DFT results

[evGW0@r2SCAN] Ti4Co3IrSb4 (titanium cobalt iridium antimonide) (P-43m): computed smallest direct gap = 1.555 eV, median energy of the optical transitions = 3.899 eV
[HSE06@PBE] Ca2ZnWO6 (calcium zinc tungsten oxide) (Fm-3m): computed smallest direct gap = 4.894 eV
[HSE] Bi2Si2O7 (Fd-3m): computed smallest direct gap = 4.606 eV
[WC] Ag2LiSbS4 (I-42m): computed smallest direct gap = 0.372 eV